{"formula": "addition reaction OsO4 + BH3 → OsH(O)3(BH2O) in the gas phase", "xc": "ωB97X-D3(BJ)", "net atomic charge of Os in the product from Hirshfeld population analysis [e]": 0.87, "net atomic charge of B in the product from Hirshfeld population analysis [e]": 0.19}